DFT results

| Formula | Space group | System | Theory | Remark | Most positive stable charge state [e] | Lowest stable q [e] |
|---|---|---|---|---|---|---|
| monoclinic HfO$_2$ | P2$_1$/c | nearest-neighbor $\mathrm{Zr_{Hf}}$–$\mathrm{Sc_{Hf}}$ pair | HSE06 | shallow levels aren't counted | 1 | -1 |
| theta-Al$_2$O$_3$ | - | point defect $\mathrm{Hf_{Al}}$ | HSE06 | shallow levels aren't counted | 1 | -1 |